| Crystal | Case | Functional | Remark | Result |
|---|---|---|---|---|
| fluorinated (-111) facet of m-HfO2 carrying 18.3 F per nm² | one impact of a neutral 25 eV Cl atom, normal incidence, aim point 0.1 Å from the highest-lying Hf, line–atom distances 0.54 Å (F, 1.8 Å above top) and 0.10 Å (Hf, at top), 0 K slab, depth = distance below the highest host atom, negative when above | r²SCAN molecular dynamics | one trajectory, not a mean | distance from the projectile to its nearest atom (at 0.8 fs) 3.21 Å; distance from the projectile to its nearest atom (at 6.2 fs) 2.59 Å; distance from the projectile to its nearest atom (at 11.6 fs) 1.97 Å; distance from the projectile to its nearest atom (at 17.3 fs) 1.45 Å; distance from the projectile to its nearest atom (at 21.1 fs) 1.32 Å; distance from the projectile to its nearest atom (at 25.4 fs) 1.51 Å |
| rearranged form of bare β-Si3N4(0001) | one impact of a neutral 50 eV Ar atom, incident at 30° from the normal, on a line that passes 0.99 Å from N 1.7 Å below the top and 1.98 Å from Si 1.9 Å below the top, slab at 0 K, depths below the host's highest atom, negative above it | r²SCAN molecular dynamics | one trajectory, not a mean | distance from the projectile to its nearest atom (at 0.8 fs) 3.39 Å; distance from the projectile to its nearest atom (at 5 fs) 3.00 Å; distance from the projectile to its nearest atom (at 9.2 fs) 2.71 Å; distance from the projectile to its nearest atom (at 13.4 fs) 2.31 Å; distance from the projectile to its nearest atom (at 17.6 fs) 1.83 Å; distance from the projectile to its nearest atom (at 23.1 fs) 1.69 Å |